DFT results

We ran PBEsol ΔSCF on r2SCAN+rVV10 geometries on an S atom (bonded to H and C, and to Zr of the surface; donating an H bond to O) of intact adsorbed BuSH on hydroxyl-covered monoclinic ZrO₂(1̄11) with a bridging OH density of 4.5 × 10¹⁴ cm⁻² (adsorbed at an areal density of 0.75/nm²) (remark: not checked against measurements; at best metastable, as a reacted form is lower; a bond of the surface opens) and found that its core-level S 2p3/2 binding-energy shift (relative to S bonded to H and C in gaseous BuSH) is -1.49 eV.

We ran hybrid DFT (HSE06) on Bi on Be's site in wurtzite BeO (P63mc) and found that its 0–0 transition energy for hole capture starting from charge state 0 is 6.22 eV, its Franck–Condon relaxation energy on hole trapping by the 0 charge state is 1.40 eV, its mean phonon energy ħω for hole capture at q = 0 is 90 meV, its lower bound on the electron–phonon coupling strength (Huang–Rhys S) for hole capture at defect charge 0 is 15.5, its classical barrier height E_b for nonradiative h⁺ capture at q = 0 is 4.15 eV and its luminescence band maximum for radiative capture of a hole by the defect with charge 0 is 4.82 eV.

We ran rev-vdW-DF2 on the band of the bend of OH bonded to Si (mixed with the Si-O stretch of OH bonded to Si; motion of the slab's own bonds; the 3rd highest in wavenumber of 3 such; 2 modes per cell) at the reacting site before the step Hf-O-H* + ZrCl4 → Hf-O-ZrCl3* + HCl (earlier: HfCl4 binds at O-H and loses Cl as HCl, then H2O replaces the grafted group's Cl with OH, releasing HCl (three times)) on α-cristobalite SiO2(101) with 4.9 single silanols per nm² (1.6 nm² cell) (remark: not checked against measurements) and found that its infrared band strength per cell for out-of-plane polarisation is 0.4 km/mol.

When V_As-Mg_Ga in ZB gallium arsenide (charge +1, spin 1/2, about C3v symmetry, nucleus: Ga with 3 As at 2.42 to 2.43 Å, with the most spin, mean of 3 alike) is calculated with DD-PBE0 on HSE06 geometries (remark: this charge is never the stable one; not fully relaxed), the spin-up minus spin-down electron count in the atom's Voronoi cell is 0.174 electrons.

When an O atom (neighbours Zn at 1.95 Å (which has 4 O), Zn at 1.96 Å (4 O), Zn at 2.01 Å (4 O), In at 2.28 Å (7 O)) in amorphous ternary oxide containing indium and zinc in a mole ratio of 1 to 2 (pristine, quenched model 3, 1 eV broadening, energies calibrated against the measured ZnO peak) is calculated with LAK with a full core hole on r2SCAN geometries (remark: not checked against measurements; a learned potential made the glass), the oxygen K-edge photoabsorption cross section at peak 1 of 3 is 0.93 Mb, the cross section at the 2nd of 3 maxima in the O K-edge NEXAFS is 0.99 Mb and the maximum cross-section of the 3rd of 3 peaks in the O K-edge absorption spectrum is 0.39 Mb.

We ran optB88-vdW//rev-vdW-DF2 on NH₂ adlayer on Al-terminated NiAl(100) (supercell area of 1.0 nm²) (remark: not checked against measurements; at best metastable in rev-vdW-DF2; a forced packing, past saturation) and found that its E_f per adsorbate at 14.1 nm⁻² (average, referenced to NH₃(g) and H₂(g)) is -0.74 eV.

We ran DFT-PBEsol on Ge on Si's site near Si on Ni's site in nickel disilicide (NiSi₂) (Fm3̄m) (remark: not checked against measurements; the real crystal may never be dilute in its defects) and found that its E_f − E_f(Ge_Ni) is -0.60 eV.

When polar orthorhombic (Pca21) HfO2 with La on 3.12% of the cation sites and H on 1.56% of the anion sites (stress-free, one quasi-random Hf31LaO63H cell, lowest unconstrained path found for polarization reversal in 32 formula units) is calculated with r2SCAN+rVV10 (remark: not checked against measurements), the ferroelectric switching barrier is 60.4 meV per formula unit.